Calculated properties

Task: estimate the vdW-DF3-opt1 result for ZrTaV4 [F-43m] (1 + 1 superlattice).
Answer: near-Fermi-level density of states (DOS, window half-width ≈ 0.4 eV) 1.467 states/eV per atom, modulus of rigidity (Hill average) 17.98 GPa, E_VRH 52.20 GPa, max. Γ phonon freq. (computed cell) 314.9 cm⁻¹, ν (Hill average) 0.452 and polycrystalline longitudinal sound velocity 4.857 km/s